MnRu$_4$Ga$_3$ in I4/mmm / r2SCAN / main component V$_{zz}$ of the EFG tensor at Mn -0.16 ×10²¹ V/m² / (V$_{xx}$ − V$_{yy}$)/V$_{zz}$ at the Mn site 0.95 / magnitude of the Mn quadrupole coupling constant 1.31 MHz / highest NQR transition frequency for Mn 0.348 MHz / main component V$_{zz}$ of the EFG tensor at Ru 1.63 ×10²¹ V/m² / (V$_{xx}$ − V$_{yy}$)/V$_{zz}$ at the Ru site 0.34
ZrGaGe in Cmcm / r2SCAN / C11 205 GPa / C12 61.3 GPa / C13 110 GPa / C22 157 GPa / C23 59.3 GPa / C33 214 GPa
InZrF$_5$ in P2$_1$/c / r2SCAN shifted to the HSE06 gap / refractive index at 589 nm nearly normal to the bc plane 1.81 / refractive index for 589 nm light polarised parallel to the b-axis 1.88 / principal refractive index at 589 nm (axis inclined 5° to c) 1.89
Y$_2$Pd$_2$Pb in P4/mbm / r2SCAN / optical absorption per unit volume of a small spherical particle in water between 400 and 700 nm 16 μm²/μm³ / optical absorption per unit volume of a small spherical particle in water between 700 and 1350 nm 6.3 μm²/μm³
full-Heusler Ru$_2$CrAl in Fm-3m / r2SCAN+SOC / MAE/V -0.81 MJ/m³ / MAE -0.26 meV per magnetic atom
monoclinic double perovskite Lu$_2$NiMnO$_6$ / r2SCAN+U / m$_e$*[010] 1.9 m_e / effective mass of electrons at an angle of 8° to the normal of the ab plane 2.6 m_e / electron effective mass at 8° from the a axis 5.3 m_e
ZnGa5Al4 in I4 / r2SCAN / interband imaginary permittivity ε″ at 3 eV 9.0 / interband imaginary permittivity ε″ at 5 eV 2.1
RbK2As in Fm-3m / r2SCAN+rVV10 / energy separation between the two highest valence bands 0.00 eV
Gd$_6$BiO$_{12}$ in R-3 / r2SCAN / C11 226 GPa / C12 127 GPa / C13 92.6 GPa / C33 251 GPa / C44 51.5 GPa / C14 1.5 GPa
Ta$_3$C$_2$P in P6$_3$/mmc / r2SCAN / C11 476 GPa / C12 155 GPa / C13 208 GPa / C33 491 GPa / C44 236 GPa
CoW2Cl10 in Cc / r2SCAN+U+rVV10 / ratio of bulk modulus to shear modulus 1.80 / longitudinal sound velocity 2.72 km s⁻¹ / shear-wave speed c$_s$ 1.53 km s⁻¹ / v$_m$ 1.71 km s⁻¹ / Θ$_D$ 175 K / κ$_{min}$ 0.38 W/(m K)
BaPdO2 in Cmcm / r2SCAN / n(Ba 5p) per atom summed over filled states 5.9 / barycentre of the filled part of the Ba 5p band referenced to the valence band edge E$_v$ -11.83 eV / n(Pd 4d) per atom summed over filled states 8.6 / barycentre of the filled part of the Pd 4d band referenced to the valence band edge E$_v$ -2.33 eV / n(O 2p) per atom summed over filled states 5.1 / barycentre of the filled part of the O 2p band referenced to the valence band edge E$_v$ -3.15 eV